Calculated properties

| Formula | Symmetry | Theory | Result |
|---|---|---|---|
| Cu1 K1 Mn1 Te3 | P2_1/m, No. 11 | r2SCAN+rVV10 | magnetic moment 0.54 μB per atom |
| Ac2 Mn2 S5 | C2/m, No. 12 | r2SCAN | CBM effective mass 0.65 m_0 |
| F6 Li1 Ni1 Rb2 | I4/mmm, No. 139 | r2SCAN+U shifted to the HSE06 gap | direct optical absorption onset E_onset at 1 μm⁻¹ 3.29 eV; calculated offset of the absorption onset above the band gap 0.23 eV; direct optical absorption onset E_onset at 10 μm⁻¹ 3.35 eV; α_dir(589 nm) 0.00 per μm; ideal solar cell efficiency η (thickness L = 0.5 μm, direct absorption) 1.6 % |
| Ba2 Pd4 Sb3 Sr1 | P-4m2, No. 115 | r2SCAN+rVV10 | lightness (L*) 68; a* 5; b* 0.00; chroma in the CIE L*a*b* colour space 5 |